Calculated properties

gas-phase reaction Ge(allyl)2 → Ge(allyl) + allyl by PBE0-D3(BJ) → shortest Ge-C distance to the leaving ligand in the reactant 2.054 Å, longest Ge-C distance to the leaving ligand in the reactant 3.971 Å, total Wiberg-Mayer bond order to the leaving ligand 0.90, relaxed force constant of the bond that breaks 163 N/m, Bader charge on the leaving ligand in the reactant -0.42 e, electronic dissociation energy to unrelaxed fragments 266 kJ/mol
gas-phase reaction Ge(allyl)Me3 → GeMe3 + allyl by PBE0-D3(BJ) → shortest Ge-C distance to the leaving ligand in the reactant 1.976 Å, longest Ge-C distance to the leaving ligand in the reactant 3.777 Å, total Wiberg-Mayer bond order to the leaving ligand 0.88, relaxed force constant of the bond that breaks 230 N/m, Bader charge on the leaving ligand in the reactant -0.41 e, electronic dissociation energy to unrelaxed fragments 334 kJ/mol